Calculated properties

HSE06 hybrid DFT predicts that Cr on the In site in cubic indium oxide (charge 0, spin 3/2, on the In site with 6 O at a mean 2.18 Å, about S6 symmetry, nucleus: Cr with 6 O at 2.05 Å, part of the defect and with the most spin) (remark: transition-metal guests' couplings missed their lab check; the orbital term is left out, and may be large) has a ⁵³Cr A-tensor principal component of smallest magnitude of 26.1 MHz, an intermediate-magnitude principal value of the ⁵³Cr hyperfine tensor of 30.9 MHz, a ⁵³Cr hyperfine tensor eigenvalue with the largest absolute value of 30.9 MHz and a core contribution to the hyperfine constant A_iso(⁵³Cr) of 56.5 MHz.